DFT results

Formula	Theory	Stable charge state at midgap Fermi level [e]
Te on Se's site in free-standing monolayer 1T-ZrSe2	r²SCAN+rVV10	0.00